Simulation summary

formula & symmetry & system & method & remark & result & experiment \\
\hline
AgNi7 & P4/mmm & - & DFT (PBEsol) & - & lowest optical-branch frequency at the BZ center (negative for an imaginary mode) 77.37 cm-1 & - \\
PbSi$_{3}$Ge$_{4}$ & R3m & - & r2SCAN meta-GGA & - & V/N 23.6 Å^3/atom & - \\
tungsten digermanide & I4/mmm & under biaxial strain of -2% in the (001) plane & r2SCAN meta-GGA & - & V/N 14.6 Å^3/atom & - \\
orthorhombic Al3GaInSb5 & #44 & - & r2SCAN meta-GGA & doubtful & static dielectric constant 13.4 & - \\
HfNi$_{4}$ & I4/m & - & MACE-MPA-0 (machine-learned potential) & without LO-TO splitting & ω$_{max}$(Γ) 193 cm-1 & - \\
LaAuSe2 & Pnnm & -4.5% biaxial strain in the (010) plane & PET-OMat-S+D3(BJ) (machine-learned potential) & - & strain energy E$_{s}$ 11.50 meV per atom; average in-plane stress (tensile positive) -1.570 GPa & - \\
ScTaAl$_{4}$ & F$\bar{4}$3m & - & DFT (PBEsol) & - & incompressibility 124 GPa & - \\
Cs2PoBrCl5 & I4mm & +3% biaxial strain in the (100) plane, other dimensions held & HSE06 hybrid DFT & - & calculated energy gap 4.01 eV & - \\
LiIrBiAsO$_{6}$ & R3 & - & DFT-LDA & - & hole effective mass (harmonic mean over directions) 3.863 m0 & - \\
ordered In$_{0.625}$Al$_{0.375}$P & R3m & - & DFT (PBEsol) & doubtful & CBM effective mass 0.11 m0 & - \\
Cd4HgS5 & I-4m2 & - & r2SCAN meta-GGA & - & lowest optical-branch frequency at the BZ center (negative for an imaginary mode) 26.13 cm-1 & - \\
Cd$_{2}$Zn$_{2}$S$_{3}$Se & Cmm2 & - & Stillinger-Weber (force field) & - & incompressibility 69 GPa & - \\
Li$_{6}$YLuAs$_{4}$ & C2/m & - & DFT (PBEsol) & - & incompressibility 59 GPa & - \\
Zr$_{2}$N$_{2}$O & I4/mmm & - & DFT (PBEsol) & - & elastic stiffness constant C$_{33}$ 273.3 GPa; elastic stiffness constant C$_{44}$ 17.64 GPa; ν (Hill average) 0.385; longitudinal wave velocity of the polycrystalline aggregate 6.965 km/s; transverse sound velocity v$_{t}$ of the polycrystalline aggregate 3.008 km/s; elastic Debye temperature θ$_{D}$ 389.6 K & - \\
BeHg$_{3}$S$_{4}$ & P$\bar{4}$3m & - & DFT (PBEsol) & - & calculated lowest direct bandgap 0.577 eV & - \\
BeCdSSe & Pmc2$_{1}$ & - & DFT (PBEsol) & - & static dielectric constant 9.5 & - \\
tricopper silicide & I4/mmm & - & r2SCAN meta-GGA & - & electron-phonon resistivity at 300 K 5.8 μΩ-cm & Cu3Si (phase not stated): resistivity 53 μΩ cm (film, 293 K) \\
BeCuAs & R$\bar{3}$m & fixed BeCuP cell & DFT (PBEsol) & - & calculated lowest direct bandgap 1.414 eV & - \\
Ta2WCN2 & Cm & - & PET-MAD-S 1.6 (machine-learned potential) & - & incompressibility 278 GPa & - \\
orthorhombic copper zinc silicon sulfide & - & under biaxial strain of +0.75% in the (001) plane & r2SCAN meta-GGA & - & static dielectric constant 8.9 & - \\
ZnCo$_{2}$In & P4/mmm & - & DFT (PBEsol) & without LO-TO splitting & ω$_{max}$(Γ) 281 cm-1 & - \\
MgHgTe2 & P-4m2 & -1% biaxial strain in the (001) plane & DFT (PBEsol) & - & V/N 33.7 Å^3/atom & - \\
NbPtGe & P2$_{1}$/m & - & PET-OMat-S (machine-learned potential) & - & V/N 16.6 Å^3/atom & - \\
VNbW$_{2}$C$_{2}$ & Pm & fixed TaNbW$_{2}$C$_{2}$ cell & r²SCAN+rVV10 & - & N(E) within ~0.2 eV of E$_{F}$ 0.450 states/eV per atom & - \\